Crystal	Symmetry	Case	Theory	Remark	Result
alpha-quartz O2Si	P3221	substitutional nitrogen impurity at the oxygen site complexed with a substitutional nitrogen impurity at the oxygen site, charge -1, spin 1/2, about C1 symmetry, nucleus: O with 2 Si at 1.59 to 1.65 Å, 2.73 Å from the atom with the most spin	r2SCAN on HSE06 geometries	HSE06, which gave the structure, may spread the hole too far; in a test radical the isotropic part was over 25% off the all-electron value	isotropic hyperfine parameter a for ¹⁷O 2.61 MHz; anisotropic ¹⁷O hyperfine coupling constant b (A∥ = a + 2b) -1.44 MHz
monoclinic HfO2	-	cobalt interstitial, charge +1, spin 1, about Ci symmetry, nucleus: O with 1 Co at 2.04 Å and 3 Hf at 2.11 to 2.15 Å, 2.04 Å from the atom with the most spin, mean of 2 alike	DD-PBE0 on HSE06 geometries	-	isotropic hyperfine parameter a for ¹⁷O -16.8 MHz; anisotropic ¹⁷O hyperfine coupling constant b (A∥ = a + 2b) -3.46 MHz; quadrupolar coupling constant χ of oxygen-17 1.93 MHz; atomic spin population (Voronoi partitioning) 0.027 electrons
α-Al2O3	R-3c	substitutional chlorine impurity at the oxygen site complexed with an aluminum vacancy defect, charge -1, spin 1/2, about C1 symmetry, nucleus: O with 3 Al at 1.88 to 1.95 Å, with the most spin	hybrid DFT (HSE06)	-	isotropic hyperfine parameter a for ¹⁷O -58.2 MHz; anisotropic ¹⁷O hyperfine coupling constant b (A∥ = a + 2b) -121 MHz; quadrupolar coupling constant χ of oxygen-17 -12.7 MHz; ηQ 0.22; atomic spin population (Voronoi partitioning) 0.769 electrons; s-projected spin magnetization within the atom's PAW sphere 0.013 electrons